Computed values

| Crystal | System | Method | Energy relative to the R3m structure [meV/atom] |
|---|---|---|---|
| 2H-SiC | initial structure: wurtzite | PBEsol | 2.32 |